Calculated properties

crystal & space group & case & theory & remark & result & lab value \\
\hline
W2Si & I4/mcm & (312) surface & r2SCAN+rVV10 & - & surface energy 3.05 J/m² & - \\
actinium antimonide (AcSb) & Fm-3m & - & DFT (r2SCAN) & - & lattice thermal conductivity along a at 300 K by the Boltzmann equation in r2SCAN 11.63 W/(m K); lattice thermal conductivity along b at 300 K by the Boltzmann equation in r2SCAN 11.63 W/(m K); lattice thermal conductivity along c at 300 K by the Boltzmann equation in r2SCAN 11.63 W/(m K); free path beyond which half of the heat is carried at 300 K by the Boltzmann equation in r2SCAN 55.7 nm; mean lattice thermal conductivity with one isotope of each element at 300 K by the Boltzmann equation in r2SCAN 11.66 W/(m K); share of the heat-carrying phonons' scattering that is by four-phonon collisions at 300 K by the Boltzmann equation in r2SCAN 15.0 % & - \\
titanium tungsten carbide (Ti3WC4) & I4/mmm & - & the Boltzmann equation for a metal (on r2SCAN's electron-phonon coupling, with PBEsol's spin-orbit correction) & - & mean free path of electrons at 300 K 4.9 nm; phonon-limited resistivity at 300 K 28.17 μΩ cm; resistivity at 300 K of a square wire 8 nm wide in r2SCAN, with any correction for spin-orbit coupling 33.1 μΩ cm; Drude lifetime of the electrons at 300 K in r2SCAN, with any correction for spin-orbit coupling 6.4 fs; ratio of the highest to the lowest resistivity by direction in r2SCAN, with any correction for spin-orbit coupling 1.38; phonon-limited resistivity at 300 K along the best direction in r2SCAN, with any correction for spin-orbit coupling 25.58 μΩ cm & - \\
CdZn4Te4S & I-4 & - & r2SCAN+rVV10 & - & density 5.60 g/cm³; energy above competing phases 34 meV/atom; cohesive energy 2.70 eV/atom & - \\
Fe2Ba3TeO9 & P6_3mc & - & r2SCAN+U & - & bulk modulus 122 GPa & - \\
caesium tetrafluoroaluminate & P-62m & - & hybrid DFT (HSE06) & - & calculated band gap 9.46 eV & - \\
iron cobalt germanide (Fe6CoGe) & R-3m & - & DFT (r2SCAN) & - & shear modulus 85 GPa; Young's modulus 220 GPa & - \\
LaCuOS & P4/nmm & - & hybrid DFT (HSE06) & - & calculated band gap 2.99 eV & band gap 3.1 eV (298 K) \\
titanium tantalum aluminum carbide (TiTa2AlC2) & P6_3/mmc & - & Ziman's formula (on r2SCAN's electron-phonon coupling, with PBEsol's spin-orbit correction) & - & rise of the phonon-limited resistivity with temperature at 300 K 0.454 % per K & - \\
calcium manganese sulfide (Ca4MnS5) & I-4 & - & r2SCAN+rVV10 & - & bulk modulus 46 GPa & - \\
cadmium zinc selenide (Cd2ZnSe3) & Imm2 & (130) surface & DFT (r2SCAN) & - & surface energy 0.49 J/m² & - \\
intermetallic Sc4Mg3Cu & P4/mmm & - & DFT (r2SCAN) & - & width of the hyperbolic range of photon energy 0.00 eV; chroma C* 4; lightness L* 79; redness a* 1; yellowness b* 3; least plasma energy over polarisations 2.46 eV & - \\
potassium holmium copper selenide (KHo2CuSe4) & Cmcm & (011) surface & DFT (r2SCAN) & - & surface energy 0.55 J/m² & - \\
alpha-dicobalt silicide & - & - & r2SCAN+rVV10, for the best-conducting or the mean polarisation & above a zero of ε1 at 1.27 eV that is too damped to count & energy of the lowest plasmon for the best-conducting or the mean polarisation 22.56 eV & - \\
cadmium zinc sulfide (Cd3ZnS4) & P-43m & - & Boltzmann equation in the hybrid HSE06 & - & share of the lattice thermal conductivity that is tunnelling between modes at 300 K by the Boltzmann equation in HSE06 1.18 %; ratio of the best direction's lattice thermal conductivity to the worst's at 300 K by the Boltzmann equation in HSE06 1.00; lattice thermal conductivity in its worst direction at 300 K by the Boltzmann equation in HSE06 13.22 W/(m K); mean width of the phonons, as a share of their frequency, at 300 K by the Boltzmann equation in HSE06 0.76 %; mean lattice thermal conductivity in HSE06 at 300 K 13.22 W/(m K) & - \\
intermetallic YCo3Ni2 & P6/mmm & - & DFT-PBEsol & - & mean spin polarisation of a current that phonons alone scatter 79 %; largest spin polarisation along any direction of a current that phonons alone scatter 86 %; size of the mean spin polarisation of a current that phonons alone scatter 79 %; phonon-limited resistivity at 300 K along the best direction 12.34 μΩ cm & - \\
intermetallic YMgGa3 & Cmcm & - & linear response in r2SCAN & - & electron-phonon coupling λ 0.51 & - \\
LaGaTe2 & P21/m & - & DFT (r2SCAN) & - & electronic permittivity by r2SCAN 13.57 & - \\
CaFe2O4 & Pnma & - & DFT (r2SCAN) & - & density 4.84 g/cm³; energy above competing phases 19 meV/atom; cohesive energy 5.39 eV/atom & density 4.68 g/cm³ \\
CoAl2O4 & Fd-3m & - & DFT (r2SCAN) & - & shear modulus 99 GPa; Young's modulus 256 GPa & Young's modulus 285 GPa (ceramic, 298 K, extrapolated to zero porosity) \\
YZnPO & R-3m & temperature: 300, mass of: Y, mass: 140.9 & Boltzmann equation in the hybrid HSE06, with Y's mass set to 140.9 & - & mean lattice thermal conductivity at 300 K by the Boltzmann equation in HSE06, with one element's mass changed 7.09 W/(m K); lattice thermal conductivity in its best direction at 300 K by the Boltzmann equation in HSE06, with one element's mass changed 8.14 W/(m K); lattice thermal conductivity in its worst direction at 300 K by the Boltzmann equation in HSE06, with one element's mass changed 4.99 W/(m K); ratio of the best direction's lattice thermal conductivity to the worst's at 300 K by the Boltzmann equation in HSE06, with one element's mass changed 1.63; mean lattice thermal conductivity with one isotope of each element at 300 K by the Boltzmann equation in HSE06, with one element's mass changed 7.20 W/(m K); mean width of the phonons, as a share of their frequency, at 300 K by the Boltzmann equation in HSE06, with one element's mass changed 2.02 % & - \\
zircon-type NbBO4 & - & - & DFT (r2SCAN) & - & electronic permittivity by r2SCAN 5.46 & - \\
calcium cadmium nitride (Ca2CdN2) & I4/mmm & - & DFT (r2SCAN) & - & change of the gap with temperature near 300 K at a fixed lattice, with r2SCAN's phonons -0.177 meV/K & - \\
intermetallic NaIn2Ga & Pnma & (103) surface & r2SCAN+rVV10 & - & surface energy 0.61 J/m² & - \\